First-principles data

At the DFT-PBEsol level, a random distribution of interstitial carbon in W in Im-3m (N_defects/N_sites = 12.0/100) shows a typical C–C NN distance of 3.61 Å, a typical dNN(C→W) of 1.97 Å and a typical W–W NN distance of 2.64 Å.